hexagonal W2ReS6 (P-6m2, #187) by MGGAC -> average DOS within approximately ±0.2 eV of the Fermi level 0.386 states/eV per atom
trigonal Re3S4Te2 (P3m1, #156) by rev-vdW-DF2 -> average DOS within approximately ±0.2 eV of the Fermi level 0.834 states/eV per atom
Ti5NbC3 (P31m) by r²SCAN+D3(BJ)+SOC -> average DOS within approximately ±0.2 eV of the Fermi level 0.765 states/eV per atom
monoclinic CuInSn (C2/m, #12), fixed AuInSn cell by DFT (LDA) -> average DOS within approximately ±0.2 eV of the Fermi level 0.475 states/eV per atom
orthorhombic AuBiOS (Cmme, #67) by GAM -> average DOS within approximately ±0.2 eV of the Fermi level 0.039 states/eV per atom
tetragonal Ti3Zn (I4/mmm, #139) by WC -> average DOS within approximately ±0.2 eV of the Fermi level 0.996 states/eV per atom, average Fermi velocity 2.088 10⁵ m/s
W2AlC (P63/mmc), +3.38% shear strain between [11-20] and [0001] by optB88-vdW -> average DOS within approximately ±0.2 eV of the Fermi level 0.671 states/eV per atom
Fe5Pt4Ni (P4/mmm), +1.5% uniaxial strain along [001] by DFT-PBEsol -> average DOS within approximately ±0.2 eV of the Fermi level 0.665 states/eV per atom, near-EF spin polarization -39.49 %, largest on-site spin moment 2.882 μ_B, tension-positive uniaxial stress 3.487 GPa
rhombohedral NaRuS3 (R-3, #148) by WC -> average DOS within approximately ±0.2 eV of the Fermi level 0.365 states/eV per atom
trigonal MgLaNi2In2 (P-3m1, #164) by MVS -> average DOS within approximately ±0.2 eV of the Fermi level 0.773 states/eV per atom
YCo5 (P6/mmm), +0.75% shear strain between [11-20] and [1-100] by DFT-PBEsol -> average DOS within approximately ±0.2 eV of the Fermi level 1.574 states/eV per atom, near-EF spin polarization -76.48 %, largest on-site spin moment 1.462 μ_B, energy difference ΔE with respect to the unstrained lattice 0.108 meV/atom, σ_shear 0.390 GPa [experiment: unstrained YCo5 (CaCu5 type, P6/mmm): ordered moment = 1.77 μB (for Co, 2c site, neutron diffraction)]
trigonal CdSnS (P3m1, #156), +2.4% biaxial strain parallel to (0001), zero out-of-plane strain by DFT-HSE06 -> average DOS within approximately ±0.2 eV of the Fermi level 0.260 states/eV per atom, average Fermi velocity 7.299 10⁵ m/s
Cu2SnTe3 (Imm2), +1.5% biaxial strain in the (010) plane by r²SCAN+SOC -> average DOS within approximately ±0.2 eV of the Fermi level 0.105 states/eV per atom, energy difference ΔE with respect to the unstrained lattice 3.805 meV/atom, average in-plane stress (tensile positive) 1.377 GPa
Ti2InN MAX phase, +0.8% (10-10) biaxial strain by DFT-PBEsol -> average DOS within approximately ±0.2 eV of the Fermi level 0.561 states/eV per atom, energy difference ΔE with respect to the unstrained lattice 1.566 meV/atom, average in-plane stress (tensile positive) 2.376 GPa
cubic TiMnCo4 (F-43m, #216) by DFT-r2SCAN (remark: doubtful) -> average DOS within approximately ±0.2 eV of the Fermi level 0.959 states/eV per atom, near-EF spin polarization -56.11 %, largest on-site spin moment 3.730 μ_B
Mo2RuCo3 (R-3m) by DFT-r2SCAN (remark: doubtful: the cells may be in different spin or electronic states, so their differences needn't come from the stated change) -> average DOS within approximately ±0.2 eV of the Fermi level 0.877 states/eV per atom
monoclinic Ir3AgCu4 (Cm, #8), +1% biaxial strain parallel to (001), zero out-of-plane strain by DFT-HSE06 -> average DOS within approximately ±0.2 eV of the Fermi level 0.749 states/eV per atom
tetragonal LiSc2Ni (P4/mmm, #123) by DFT-r2SCAN -> average DOS within approximately ±0.2 eV of the Fermi level 0.745 states/eV per atom, average Fermi velocity 3.328 10⁵ m/s
orthorhombic MoB4 (Immm, #71) by optB88-vdW -> average DOS within approximately ±0.2 eV of the Fermi level 0.087 states/eV per atom
monoclinic B4N2PAs (Cm, #8) by DFT-PBEsol -> average DOS within approximately ±0.2 eV of the Fermi level 0.136 states/eV per atom
hexagonal ScSnN (P-6m2, #187) by DFT-PBEsol -> average DOS within approximately ±0.2 eV of the Fermi level 0.251 states/eV per atom
monoclinic AlCu5 (P2/m, #10) by DFT-PBEsol -> average DOS within approximately ±0.2 eV of the Fermi level 0.292 states/eV per atom, modulus of rigidity (Hill average) 49.40 GPa, E_VRH 133.9 GPa, ν_VRH 0.356, polycrystalline longitudinal sound velocity 5.229 km s⁻¹, speed of sound (shear waves, polycrystal) 2.474 km s⁻¹
monoclinic La2CdSi2 (C2/m, #12) by MS0 -> average DOS within approximately ±0.2 eV of the Fermi level 0.357 states/eV per atom
rhombohedral ordered ScTe0.5S0.5 (R3m, #160), -1% (10-10) biaxial strain by DFT (LDA) (remark: doubtful: the k-mesh, or the interpolation on it, may be too coarse) -> average DOS within approximately ±0.2 eV of the Fermi level 0.229 states/eV per atom, average Fermi velocity 2.671 10⁵ m/s